hybrid DFT (HSE06) run on O vacancy with added 2 H near the interface of SiO2 on the polar faces of 4H-SiC, 3.1 Å into the amorphous SiO2 from interface 1, the Si face (0001) of 4H-SiC against SiO2 (remark: one site in one model; the passivant doesn't stay bonded at the defect) finished: net spin moment (charge state +4) = 0.00 μB